DFT results

When the lanthanum yttrium niobium oxide LaY₅Nb₂O₁₄ in C2/m is calculated with DFT-r2SCAN (remark: doubtful: the cell and its end members may not have kept one structure), the energy of mixing from La3NbO7 and Y3NbO7 in the Cmcm structure is -17.86 meV/atom.